Simulation summary

We ran PBEsol on the P₄Sr₃ (010) surface (Fdd2, #43) (8.6 Å thick film) and found that its E_surf is 0.6 J m-2.
We ran EAM (force field) on the ReW₃ (0001) surface (R-3m, #166) (5.4 Å thick film) and found that its E_surf is 3.0 J m-2.
We ran optB88-vdW on the B2 AlPt (110) surface (Pm-3m, #221) (6.6 Å thick film) (remark: doubtful: it includes the strain energy of another functional's geometry) and found that its E_surf is 1.1 J m-2.
When the (100) surface of Pt2Si (I4/mmm) (11.8 Å film) is calculated with PW91 (remark: doubtful: it includes the strain energy of another functional's geometry), the E_surf is 1.5 J m-2.
We ran PET-OMat-S (machine-learned potential) on the (110) surface of ZrMoSi (Fmmm) (4.4 Å film) and found that its E_surf is 1.9 J m-2.
We ran PBEsol on the N₄O₃Si₃Y₂ melilite (100) surface (3.8 Å thick film) and found that its E_surf is 1.8 J m-2.
We ran EAM (force field) on the MoW (100) surface (Cmmm, #65) (9.4 Å thick film) and found that its E_surf is 2.8 J m-2.
When the (100) surface of RhCuAl4 (I422) (8.9 Å film) is calculated with PBE (remark: doubtful: it includes the strain energy of another functional's geometry), the E_surf is 1.5 J m-2.
When the (10-11) surface of hcp Rh (P63/mmc) (4.2 Å film) is calculated with SevenNet-0 (machine-learned potential), the E_surf is 1.6 J m-2.
When the GaIn (110) surface (Pm-3m, #221) (7.5 Å thick film) is calculated with LDA (remark: doubtful: it includes the strain energy of another functional's geometry), the E_surf is 0.5 J m-2.
When the Co₂P₂Sr (101) surface (I4/mmm, #139) (7.1 Å thick film) is calculated with PET-OMat-S (machine-learned potential), the E_surf is 1.1 J m-2.
When the S₃Se₂Zn₅ (11-20) surface (R3m, #160) (7.7 Å thick film) is calculated with PBEsol, the E_surf is 0.4 J m-2.